crystal & space group & system & method & remark & result & experiment \\
\hline
A15 Nb3Al & Pm-3n & neutral Al vacancy, 32-atom cell, Al-rich & DFT (PBEsol) & - & formation energy 4.03 eV & - \\
W$_2$MoS$_5$Se & Cm, no. 8 & freestanding sheet, 2-layer & PBE+D3(BJ) & doubtful & electron effective mass 0.76 m_e & - \\
O3-KCrS$_2$ & - & (11-20) surface plane, film 5.4 angstroms in thickness & DFT (PBEsol) & - & largest spin moment on one atom 2.632 μB & - \\
BN & Fmm2 & sheet, 3 layers & rev-vdW-DF2 & - & computed band gap 3.79 eV & BN (hexagonal, P63/mmc): band gap = 5.9 eV (monolayer, 298 K, approximate value) \\
Ba$_3$B$_6$SnGeO$_{16}$ & P1, no. 1 & - & MACE-MPA-0 (machine-learned potential) & - & transverse speed of sound in a polycrystal 2.579 km/s; elastic Debye temperature 367.1 K & - \\
Pt$_2$Pd$_2$GeSi$_3$ & Pm, no. 6 & - & DFT (PBEsol) & - & lattice constant a 5.601 Å; lattice constant b 3.573 Å; lattice constant c 6.015 Å & - \\
Mg$_3$Cd$_3$SeTe$_5$ & Cm, no. 8 & - & PBEsol+D3(BJ) & doubtful: it includes the strain energy of another functional's geometry & formation energy -0.54 eV/atom & - \\
ZnWO4 & P2/c & (001) surface, 5.0 Å film & DFT (PBE) & - & surface energy 0.48 J/m2 & - \\
ordered Ta$_{0.5}$Nb$_{0.5}$P & Pc, no. 7 & Se replacing P (SeP) (site 2 of 2), 1-in-16 replacement & DFT (PBE) & - & computed widest gap near the Fermi level 0.263 eV & - \\
NaLiGa$_2$Te$_4$ & I-4, no. 82 & - & DFT-LDA & doubtful & electron effective mass 0.21 m_e & - \\
Ta2ZnSi & Pmmm & - & AM05 & - & density of states within about 0.4 eV of the Fermi level 0.426 states/eV per atom & - \\
BaFe$_2$Al$_9$ & P6/mmm, no. 191 & Ni replacing Fe (NiFe), 1-in-4 replacement & DFT (PBEsol) & - & substitution energy -0.74 eV & - \\